Simulation summary

r²SCAN+rVV10 gives MeOH adsorbed on amorphous Si3N4 with 4.3 F and 4.3 NH per nm² (coverage 0.86 per nm², intact) (remark: one small patch, and a learned potential made the glass; the surface is metastable, as it has a lower form) a d<sub>min</sub>(O_ads-Si_surf) of 2.01 angstrom, a shortest hydrogen bond donated by the adsorbate's O-H group, H···N distance of 1.84 angstrom, a largest adsorption-induced change in O-H bond length of 0.033 angstrom, a largest adsorption-induced change in C-O bond length of 0.023 angstrom and a largest adsorption-induced change in C-H bond length of -0.008 angstrom.